Calculated properties

Within RPBE//r2SCAN+rVV10, the removal of one surface atom as GeI(g) on Ge(111):H, one H on each top Ge atom, after substituting I for 2.4 H per nm² (in-plane supercell area: 1.25 nm2) (remark: not checked against measurements; an upper bound) is found to have an energy of removal at the most favourable site found, using surface ligands where any are needed of 3.46 eV. Within harmonic transition-state theory on RPBE//rev-vdW-DF2, the reaction Ru(cyclo[CCHCHCHCHCH])* → Ru* + cyclo[CCHCHCHCHCH]* on Ru(10-11) is found to have a log10 of the forward rate constant in s⁻¹ at 200 °C of 7.6, a log10 of the forward rate constant in s⁻¹ at 300 °C of 8.6, a log10 of the forward rate constant in s⁻¹ at 400 °C of 9.3 and a lg(k_rev/s⁻¹) at 300 °C, site-normalised, unit coverages of 7.2. Within r2SCAN+rVV10//rev-vdW-DF2, the reaction Ti(N(CH3)2)2* → Ti(CH3NCH2)(N(CH3)2)* + H* on Si-terminated C54-TiSi2(111) (remark: this method puts whole depositions too far uphill) is found to have a surface reaction energy ΔE, each adsorbate in its own cell of 0.31 eV. interstitial H at the metastable form of the coincidence interface of IrAl(110) with O-terminated α-quartz SiO2(0001) (solute at the most stable interstitial site, one per 1.27 nm², 10:6 coincidence cell, 0° rotation, SiO2 strained by 1.4% and -0.6%) was studied in r2SCAN (remark: not checked against measurements; an idealized interface, with no sites tried inside the SiO2; the partner has distorted; the clean interface may be only metastable; the host has moments that may be an artifact), where its segregation energy from the IrAl lattice interior, interstitial reference site (negative = stable segregation) equals -2.69 eV. Within B2GP-PLYP-D3(BJ)//ωB97X-D3(BJ), electron-impact cracking of AlH2(NiPr2) gas to AlH(NiPr2)⁺ + H + 2e⁻ (remark: not checked against measurements) is found to have a thermochemical threshold at 0 K of 9.40 eV. Within r2SCAN ΔSCF, Nb on W's site in 2H-WSe2 (P63/mmc) (2H polytype, at the measured lattice, charge -1, atom: Se with 2 W at 2.53 Å and 1 Nb at 2.56 Å, 2.6 Å from the defect) (remark: such values missed their lab check, which had only other elements) is found to have an EB(Se 3d) − EB(Se 3d, perfect crystal) of -0.65 eV, an initial-state contribution to the Se 3d core-level shift relative to the perfect crystal of -0.64 eV and a final-state term of the Se 3d CLS (referenced to the defect-free bulk) of -0.01 eV. Within TASK on r2SCAN geometries, chlorine-doped In2O3 (Ia-3) with [Cl_O] = 1.9×10²¹ cm⁻³ (4.17% of that sublattice) (neutral dopants arranged periodically, fixed undoped r2SCAN cell, without spin-orbit interaction) (remark: the same calculation in HSE06 missed its lab check) is found to have a calculated change in the gap between the host-like VBM and CBM on doping of -0.032 eV. the gas-phase reaction Rh(MeCp)(C4H6) → Rh(MeCp) + butadiene (C4H6: butadiene) was studied in a collision-limit estimate on CCSD(T)//PBE0-D3(BJ) (remark: not checked against measurements), where its log10 k∞ (s⁻¹), upper bound, 200 °C equals -18.4, its log10 k∞ (s⁻¹), upper bound, 300 °C equals -11.6 and its log10 k∞ (s⁻¹), upper bound, 400 °C equals -6.8. Within LDA, the tetragonal polymorph of Hf0.5Zr0.5O2 (P42/nmc) with silicon replacing 6.25% of the host cations (on a (111) polar-phase template at 0% epitaxial strain, in its own energetically favored orientation, one Hf15Zr15Si2O64 quasirandom configuration) (remark: not checked against measurements; the tetragonal cell is distorted, and is tetragonal only on average) is found to have a mean electronic dielectric constant of 5.21. Within ωB97M-V//ωB97X-D3(BJ), the gas-phase dissociation BMe2(NHMe)⁺ → BMe(NHMe) + CH3⁺ (remark: not checked against measurements) is found to have a ΔE_diss(0 K) of 5.23 eV. O on Se's site in free-standing monolayer GaSe was studied in r2SCAN+rVV10 (remark: depends on the cell's size; such values missed their lab check), where its charge-state transition level (0/-) referenced to the VBM equals 2.65 eV, its charge-state transition level (0/-) under the CBM equals -0.06 eV, its ε(0/-1) − E_vac equals -3.43 eV, its charge-state transition level (-/2-) referenced to the VBM equals 3.38 eV, its charge-state transition level (-/2-) under the CBM equals -0.79 eV and its ε(-1/-2) − E_vac equals -2.71 eV. gaseous P(O)H (name: hydridooxophosphorus) was studied in binary-encounter-Bethe (BEB) theory on Hartree-Fock orbitals with an ωB97M-V threshold (remark: not checked against measurements), where its σ_ion (total, electron impact, 100 eV) equals 4.74 Å², its σ_ion (total, electron impact, 200 eV) equals 3.82 Å², its σ_ion (total, electron impact, 500 eV) equals 2.27 Å² and its σ_ion (total, electron impact, 1000 eV) equals 1.38 Å².